Simulation summary

A neutral Li vacancy in LiTiNO (Pmmn) (32-atom cell, from the pure elements) was studied in r2SCAN, where its defect formation energy equals 4.04 eV.

Within MACE-MPA-0 (machine-learned potential), the Pd_{i}× defect in Pd8Pt4Ba (C2/m) (26-atom cell, from the pure elements) is found to have a defect formation energy of 1.59 eV.

A neutral Zr vacancy in HfZr2Zn3 (P4/mmm) (24-atom cell, from the pure elements) was studied in PBEsol, where its defect formation energy equals 2.35 eV.

Within r2SCAN, the V_{La}× defect in Sn4AgPt3La2 (P-4m2) (30-atom cell, from the pure elements) is found to have a defect formation energy of 4.34 eV.

The V_{O}× defect (site 2 of 2) in thallium(I) carbonate (C2/m) (36-atom cell, from the pure elements) was studied in WC (remark: doubtful: it includes the strain energy of another functional's geometry), where its defect formation energy equals 4.16 eV.

Within r2SCAN+SOC, a neutral Se vacancy (site 2 of 2) in Sc4Se3S (Cmmm) (32-atom cell, from the pure elements) (remark: doubtful: it includes the strain energy of another functional's geometry) is found to have a defect formation energy of 4.11 eV.

Within r2SCAN, a neutral Sr vacancy in Sr2Ag4SbAs3 (P-4m2) (30-atom cell, from the pure elements) is found to have a defect formation energy of 3.94 eV.

Within r2SCAN+D3(BJ), the Ti_{Ru}× defect in ZnRhRuTi (P4mm) (32-atom cell, from the pure elements) is found to have a defect formation energy of 0.36 eV.

The V_{Te}× defect in HfSbTe (C2/m) (30-atom cell, from the pure elements) was studied in r2SCAN, where its defect formation energy equals 2.79 eV.

The V_{La}× defect (site 3 of 5) in InY3La12 (P4/mmm) (32-atom cell, from the pure elements) was studied in r2SCAN+D3(BJ) (remark: doubtful: the cells may differ in a second way, such as a distortion that only some of them made, so their differences needn't come from the stated change), where its defect formation energy equals 1.18 eV.

The V_{La}× defect (site 2 of 2) in Zn8Ag3La3 (C2/m) (28-atom cell, from the pure elements) was studied in r2SCAN, where its defect formation energy equals 3.20 eV.

Within MS0, a neutral Mo-on-Ni antisite in MoPtNi4 (F-43m) (24-atom cell, from the pure elements) (remark: doubtful: it includes the strain energy of another functional's geometry) is found to have a defect formation energy of 0.62 eV.

The Nb_{Y}× defect in NbTiY2Ge2 (P-4m2) (24-atom cell, from the pure elements) was studied in TM (remark: doubtful: it includes the strain energy of another functional's geometry), where its defect formation energy equals 1.39 eV.

Within HSE06, the V_{Sn}× defect in SnIn2Ti5 (I4/mmm) (40-atom cell, from the pure elements) (remark: doubtful: it includes the strain energy of another functional's geometry) is found to have a defect formation energy of 5.08 eV.

Within LDA, the Sc_{i}× defect in GaSc2Y2N5 (R-3m) (30-atom cell, from the pure elements) (remark: doubtful: it includes the strain energy of another functional's geometry) is found to have a defect formation energy of -0.45 eV.

Within optB86b-vdW, the V_{Si}× defect (site 3 of 8) in SnSi2 (Pm) (24-atom cell, Sn-rich) (remark: doubtful: it includes the strain energy of another functional's geometry) is found to have a defect formation energy of 1.66 eV.